First-principles data

DFT (r2SCAN) gives the (0001) surface of YMn6Ge6 (P6/mmm) (ending in 2 Ge over Ge and, on the other side, ending in Ge over 3 Mn) an avg. surface energy γs of 1.60 J m-2 and an average of the principal surface stresses (mean of both faces, tension positive) of 0.5 N/m. r2SCAN+rVV10 predicts that the (103) NdScSb surface (No. 139) (top layer Sc, then Sb and, on the other side, top layer Sb, then Nd) has an avg. surface energy γs of 1.28 J m-2 and an average of the principal surface stresses (mean of both faces, tension positive) of 1.2 N/m. DFT (r2SCAN) predicts that the (100) surface of Zr2TiAg (P4/mmm) (ending in 2 Zr over TiAg and, on the other side, ending in TiAg over 2 Zr) has an avg. surface energy γs of 1.80 J m-2 and an average of the principal surface stresses (mean of both faces, tension positive) of 2.1 N/m. r2SCAN+rVV10 gives the (110) lanthanum chromium triantimonide surface (No. 57) (top layer La, then Sb, 2 Sb, Sb and LaSb and, on the other side, top layer Sb, then Sb and La) an avg. surface energy γs of 0.85 J m-2 and an average of the principal surface stresses (mean of both faces, tension positive) of 1.0 N/m. DFT (r2SCAN) predicts that the (001) CaPtO3 surface (No. 63) (top layer CaO, then O and, on the other side, top layer O, then Pt) has an avg. surface energy γs of 1.74 J m-2, a filled surface-state level above Ev of 0.78 eV, a surface LUMO depth below the bulk conduction band minimum of 0.36 eV and an average of the principal surface stresses (mean of both faces, tension positive) of -0.7 N/m. DFT (r2SCAN) predicts that the (101) D022 tantalum trialuminide surface (top layer Al, then Al and Ta and, on the other side, top layer Al, then Ta) has an avg. surface energy γs of 2.30 J m-2 and an average of the principal surface stresses (mean of both faces, tension positive) of 1.8 N/m. DFT (r2SCAN) gives the (0001) NdPt2B surface (No. 180) (top layer half a layer of B, then NdPt2) an avg. surface energy γs of 1.61 J m-2 and an average of the principal surface stresses (mean of both faces, tension positive) of 0.8 N/m. DFT (r2SCAN) predicts that the (100) bismuth ruthenate surface (No. 227) (top layer Bi (out of Bi2Ru2), then 3 O (out of 5 O) and O and, on the other side, top layer 2 O (out of 5 O), then O, BiRu2 (out of Bi2Ru2) and O) has an avg. surface energy γs of 1.22 J m-2 and an average of the principal surface stresses (mean of both faces, tension positive) of 0.2 N/m.